Al3PdSr (space group I4mm), (100)-oriented surface, slab thickness = 6.5 Å; hybrid DFT (HSE06); calculated band gap E_g: 0.00 eV